K2Cu4O3 (I-4m2) by HSEsol => mean atomic volume 17.8 Å³/atom
BeAl4B7 (P-6m2), spin-orbit: if heavy by isotropic Eliashberg theory in r2SCAN => r2SCAN-based isotropic Migdal–Eliashberg critical temperature corrected for spin-orbit interaction where applicable 0.4 K
HgTaSe2 (P-6m2) by r2SCAN+rVV10 => formation energy -0.65 eV/atom
α-vanadia (Pmmn) by r2SCAN+U => mass density 3.38 g/cm3, E_compound − E_competing phases 11 meV per atom; vs measured: density = 3.35 g/cm³ (298 K)
Hf4GeSe9 (R-3m) by r2SCAN+rVV10 => formation energy -1.30 eV/atom
BaSrMgP2 (011) surface (Cmc21) by r2SCAN+rVV10 => surface formation energy 0.79 J/m²
ScMo3B8 (P6/mmm) by r²SCAN => mass density 6.52 g/cm3, E_compound − E_competing phases 91 meV per atom, E_coh 6.39 eV/atom, DOS(E_F) 0.31 per eV per atom
MgAlZr6N8 (P3m1) by GGA-PBEsol => net magnetic moment μ 0.00 μ_B/atom